Computed values

With r2SCAN, we obtain for monoclinic Ba3CuO9Ta2 (C2/m) (remark: elastically unstable) a theoretical density of 7.92 g/cm^3.
With r2SCAN, we obtain for orthorhombic GeHfPt2 (Cmcm) a theoretical density of 16 g/cm^3.
With r2SCAN, we obtain for tetragonal Au2O2Sr (I41/amd) a theoretical density of 9.73 g/cm^3.
With r²SCAN+U, we obtain for orthorhombic Ca3Mn2O7 (Cmcm) a theoretical density of 4.28 g/cm^3.
With r²SCAN+rVV10, we obtain for monoclinic Ag2BaBi2 (P21/m) a theoretical density of 8.91 g/cm^3.
Calculations on CeMgSn2 (I-42m) with r2SCAN yield a theoretical density of 6.25 g/cm^3.
With r²SCAN+rVV10, we obtain for In2SnTe4 (P-42m) (remark: elastically unstable) a theoretical density of 5.17 g/cm^3.
With r²SCAN+U, we obtain for Tl3Mo10O30 (C2/m) a theoretical density of 5.43 g/cm^3.
Calculations on rhombohedral titanium ditelluride (R-3m) with r²SCAN+rVV10 (remark: elastically unstable) yield a theoretical density of 5.52 g/cm^3. Measurements on TiTe2 (P-3m1) find a density of 6.24 g/cm³.
With r2SCAN, we obtain for tetragonal ordered SrPt2Sn1.5Ge0.5 (P-4m2) a theoretical density of 10.2 g/cm^3.
With r²SCAN+U, we obtain for SrCrVO5 (C2/c) (remark: elastically unstable) a theoretical density of 4.37 g/cm^3.
With r²SCAN+rVV10, we obtain for orthorhombic C6H2K2N2O4 (Pnma) a theoretical density of 2.16 g/cm^3.
With r2SCAN, we obtain for Pt2MnAl (I4/mmm) a theoretical density of 13.4 g/cm^3.
Calculations on orthorhombic CuMg5Pd6 (Immm) with r2SCAN (remark: elastically unstable) yield a theoretical density of 7.52 g/cm^3.
With r2SCAN, we obtain for orthorhombic Mo3Sc4 (Cmme) a theoretical density of 5.49 g/cm^3.
With r2SCAN, we obtain for tetragonal nitinol (I4/mmm) a theoretical density of 6.60 g/cm^3. Experiment gives TiNi (phase not stated) a density of 6.45 g/cm³ (near-equiatomic alloy).